DFT results

BLYP gives BaZn in Pm-3m (remark: doubtful: it relaxed to a cell whose proportions differ from the given one's by over 8%) a calculated band gap of 0.00 eV.
HLE16 predicts that Bi$_4$Se$_3$O$_4$ in Amm2, No. 38 (-3.6% biaxial (010) strain at constant perpendicular cell length) has a calculated band gap of 1.34 eV.
HISS+SOC predicts that ordered GaP$_{0.25}$As$_{0.5}$Sb$_{0.25}$ in R3m, No. 160 has a calculated band gap of 0.60 eV.
PBEsol+SOC gives ordered Hf$_{0.5}$Zr$_{0.25}$Ti$_{0.25}$N in Pmm2, No. 25 a calculated band gap of 0.00 eV.